According to r2SCAN+rVV10, Ag2ZnGa (Pmm2, orthorhombic) has a ΔE_f of 0.01 eV atom⁻¹.
According to r²SCAN, Rh3Sn2Si (P-62m) has a ΔE_f of -0.49 eV atom⁻¹.